Calculated properties

ordered Hf0.5Zr0.5O2 (space group Pc, No. 7), Al on the Zr site (Al_Zr), net spin 1 μB at charge 0 and 0 μB at charge -1 by DD-r2SCAN (remark: the same atoms are lower as another defect) -> configuration coordinate displacement ΔQ for the 0/-1 transition 3.30 amu^½ Å, ΔR_max between charge states 0 and -1 0.21 Å
m-hafnium oxide, Fe interstitial (Fe_i), net spin 3 μB at charge +1 and 2 μB at charge 0 by DD-r2SCAN -> configuration coordinate displacement ΔQ for the +1/0 transition 7.51 amu^½ Å, ΔR_max between charge states +1 and 0 0.89 Å
silicon (Si), defect pair of the O interstitial and a substitutional Zn atom (O_i–Zn_Si), net spin 0 μB at charge 0 and 1 μB at charge -1, in a metastable form at charge 0 by DD-r2SCAN -> configuration coordinate displacement ΔQ for the 0/-1 transition 3.73 amu^½ Å, ΔR_max between charge states 0 and -1 0.30 Å
4H-SiC (space group P63mc), Mg on Si's site next to Mg on Si's site, on the hexagonal site of Si and the quasi-cubic site of Si, net spin 2 μB at charge 0 and 3 μB at charge -1, in a metastable form at charge 0 by DD-r2SCAN (remark: may be a broken-symmetry spin state; the spin is unsure) -> configuration coordinate displacement ΔQ for the 0/-1 transition 0.77 amu^½ Å, ΔR_max between charge states 0 and -1 0.07 Å
aluminum nitride (AlN), defect pair of a vacancy on the N sublattice and Ge on the Al site (V_N–Ge_Al), net spin 0 μB at charge +2 and 1 μB at charge +1 by DD-r2SCAN -> configuration coordinate displacement ΔQ for the +2/+1 transition 2.87 amu^½ Å, ΔR_max between charge states +2 and +1 0.39 Å
monoclinic zirconia, C interstitial (C_i), net spin 1 μB at charge -3 and 0 μB at charge -4, in a metastable form at charge -4 by HSE06 (remark: one charge is never the lowest (negative U); the same atoms are lower as another defect) -> configuration coordinate displacement ΔQ for the -3/-4 transition 5.89 amu^½ Å, ΔR_max between charge states -3 and -4 0.47 Å
α-quartz silica (space group P3221, No. 154), defect pair of Zr on the Si site and As on the Si site (Zr_Si–As_Si), net spin 0 μB at charge +1 and 1 μB at charge 0 by HSE06 (remark: one charge is never the lowest (negative U)) -> configuration coordinate displacement ΔQ for the +1/0 transition 7.46 amu^½ Å, ΔR_max between charge states +1 and 0 0.74 Å
magnesium oxide (MgO), Tc on the Mg site (Tc_Mg), net spin 3 μB at charge +2 and 2 μB at charge +1 by HISS -> configuration coordinate displacement ΔQ for the +2/+1 transition 1.06 amu^½ Å, ΔR_max between charge states +2 and +1 0.10 Å
bixbyite In2O3 (space group Ia-3), Zn on In's site next to a vacancy of In, on the In site with 6 O neighbours at a mean 2.18 Å and the In site with 6 O neighbours at a mean 2.19 Å, net spin 2 μB at charge 0 and 1 μB at charge -1 by HISS -> configuration coordinate displacement ΔQ for the 0/-1 transition 4.54 amu^½ Å, ΔR_max between charge states 0 and -1 0.57 Å
wurtzite GaN (space group P63mc), Mg on Ga's site next to a vacancy of Ga, net spin 3 μB at charge -1 and 2 μB at charge -2 by HSE06 (remark: the spin is unsure; the pair isn't bound at some charges) -> configuration coordinate displacement ΔQ for the -1/-2 transition 1.66 amu^½ Å, ΔR_max between charge states -1 and -2 0.12 Å
bixbyite yttrium oxide, H interstitial (H_i), net spin 1 μB at charge 0 and 0 μB at charge -1, in a metastable form at charge 0 by r²SCAN (remark: one charge is never the lowest (negative U)) -> configuration coordinate displacement ΔQ for the 0/-1 transition 2.81 amu^½ Å, ΔR_max between charge states 0 and -1 0.15 Å
α-Al2O3 (space group R-3c), C on O's site, net spin 1 μB at charge -1 and 0 μB at charge -2, in a metastable form at charge -2 by HISS -> configuration coordinate displacement ΔQ for the -1/-2 transition 1.32 amu^½ Å, ΔR_max between charge states -1 and -2 0.11 Å
β-gallium oxide, defect pair of a vacancy on the Ga sublattice and F on the O site (V_Ga–F_O), on the Ga site with 4 O neighbours at a mean 1.84 Å and the O site with 3 Ga neighbours at a mean 1.91 Å, net spin 3 μB at charge +1 and 2 μB at charge 0, in a metastable form at charge +1 by DD-r2SCAN -> configuration coordinate displacement ΔQ for the +1/0 transition 3.06 amu^½ Å, ΔR_max between charge states +1 and 0 0.22 Å
hexagonal lanthanum oxide (space group P-3m1, No. 164), Hf on the La site (Hf_La), net spin 1 μB at charge 0 and 0 μB at charge -1, in a metastable form at charge 0 by HSE06 (remark: one charge is never the lowest (negative U)) -> configuration coordinate displacement ΔQ for the 0/-1 transition 2.60 amu^½ Å, ΔR_max between charge states 0 and -1 0.09 Å
zinc oxide (ZnO), P on the O site (P_O), net spin 0 μB at charge +1 and 1 μB at charge 0 by HSE06 (remark: one charge is never the lowest (negative U)) -> configuration coordinate displacement ΔQ for the +1/0 transition 8.64 amu^½ Å, ΔR_max between charge states +1 and 0 0.95 Å
anatase titanium dioxide, Mn on the Ti site (Mn_Ti), net spin 4 μB at charge -1 and 5 μB at charge -2 by DD-r2SCAN -> configuration coordinate displacement ΔQ for the -1/-2 transition 2.36 amu^½ Å, ΔR_max between charge states -1 and -2 0.28 Å
gallium arsenide (GaAs), N interstitial (N_i), net spin 0 μB at charge +1 and 1 μB at charge 0, in a metastable form at charge +1 by HSE06 -> configuration coordinate displacement ΔQ for the +1/0 transition 1.24 amu^½ Å, ΔR_max between charge states +1 and 0 0.04 Å
beta-silicon nitride, defect pair of a vacancy on the N sublattice and O on the N site (V_N–O_N), on the N site with 3 Si neighbours at a mean 1.73 Å and the N site with 3 Si neighbours at a mean 1.74 Å, net spin 0 μB at charge 0 and 1 μB at charge -1, in a metastable form at charge 0 by HISS -> configuration coordinate displacement ΔQ for the 0/-1 transition 2.98 amu^½ Å, ΔR_max between charge states 0 and -1 0.47 Å
IGZO (InGaZnO4) (space group P2/m, No. 10), defect pair of the H interstitial and a vacancy on the In sublattice (H_i–V_In), with its cations ordered, on the In site with 6 O neighbours at a mean 2.19 Å, net spin 1 μB at charge +1 and 0 μB at charge 0 by DD-r2SCAN (remark: one charge is never the lowest (negative U)) -> configuration coordinate displacement ΔQ for the +1/0 transition 3.55 amu^½ Å, ΔR_max between charge states +1 and 0 0.25 Å